Task: estimate the DFT-LDA result for PtSb4 (space group Ccce, No. 68).
Answer: density 9.366 g/cm³, mean distance to the nearest neighbour 2.786 Å, lattice constant a 6.297 Å, lattice constant b 12.02 Å, lattice constant c 6.392 Å and mean distance from the Sb site to its 2 nearest neighbours 2.813 Å

Task: estimate the GGA-PBEsol result for MgZn2PAs (space group P3m1).
Answer: density 4.853 g/cm³, mean distance to the nearest neighbour 2.513 Å, lattice constant a 3.968 Å, lattice constant c 6.549 Å and mean distance from the Zn site to its 7 nearest neighbours 2.630 Å

Task: estimate the GGA-PBE result for MgCd2Te3 (space group I-4m2, No. 119).
Answer: density 4.946 g/cm³, mean distance to the nearest neighbour 2.835 Å, lattice constant a 4.653 Å, lattice constant c 19.60 Å and mean distance from the Mg site to its 4 nearest neighbours 2.817 Å

Task: estimate the GGA-PBE result for CdMg5O6 (space group C2/m, No. 12).
Answer: density 4.423 g/cm³, mean distance to the nearest neighbour 2.129 Å, lattice constant a 16.03 Å, lattice constant b 3.068 Å, lattice constant c 5.341 Å and β of the conventional cell 109.4 °

Q: What does r2SCAN meta-GGA give for Al3NSb2 (space group P3m1, No. 156)?
A: The density is 4.161 g/cm³, the mean distance to the nearest neighbour is 2.292 Å, the lattice constant a is 3.961 Å, the lattice constant c is 9.940 Å and the mean distance from the Sb site to its 4 nearest neighbours is 2.591 Å.

Task: estimate the GGA-PBE result for KLiBr3 (space group R-3c).
Answer: density 3.268 g/cm³, mean distance to the nearest neighbour 2.846 Å, lattice constant a 7.896 Å, lattice constant c 16.14 Å and mean distance from the Li site to its 6 nearest neighbours 2.687 Å

Q: What does GGA-PBE give for BiRuY (space group F-43m, No. 216)?
A: The density is 8.972 g/cm³, the mean distance to the nearest neighbour is 2.884 Å, the lattice constant a is 6.660 Å and the mean distance from the Ru site to its 8 nearest neighbours is 2.884 Å.

Task: estimate the GGA-PBE result for MgCa2Li (space group Fm-3m, No. 225) (-1% biaxial strain in the (001) plane).
Answer: density 1.480 g/cm³, mean distance to the nearest neighbour 3.438 Å, shortest distance from Li to its first shell of neighbours 3.438 Å, longest distance from Li to its first shell of neighbours 3.438 Å and strain normal to the (001) plane 1.465 %

Q: What does PBE+D3(BJ) give for ordered AlTe0.5Se0.5 (space group R3m, No. 160)?
A: The density is 3.951 g/cm³, the mean distance to the nearest neighbour is 2.549 Å, the lattice constant a is 3.902 Å, the lattice constant c is 24.91 Å and the mean distance from the Al site to its 4 nearest neighbours is 2.565 Å.

Q: What does GGA-PBEsol give for barium orthotitanate (space group I4/mmm, No. 139)?
A: The density is 6.072 g/cm³, the mean distance to the nearest neighbour is 2.200 Å, the lattice constant a is 3.993 Å, the lattice constant c is 13.26 Å and the mean distance from the Ti site to its 6 nearest neighbours is 1.989 Å.
As measured, Ba2TiO4 (P21/c) has a density of 5.3 g/cm³ (pycnometric).

Task: estimate the r2SCAN meta-GGA result for SnSi2Ge3 (space group Cm) (Imm2 order).
Answer: density 4.632 g/cm³ and mean distance to the nearest neighbour 2.432 Å

Q: What does DFT-LDA give for NiRuTi2Si2 (space group R-3m, No. 166)?
A: The density is 5.834 g/cm³, the mean distance to the nearest neighbour is 2.405 Å, the lattice constant a is 3.823 Å, the lattice constant c is 21.03 Å and the mean distance from the Ti site to its 7 nearest neighbours is 2.567 Å.